RPBE run on Cl diffusion along the Σ17 (410)[001] symmetric tilt grain boundary in fcc Cu (remark: the same calculation in r2SCAN missed its lab check; may depend on the cell's width) finished: diffusion barrier of the Cl interstitial or interstitialcy along [001] = 0.62 eV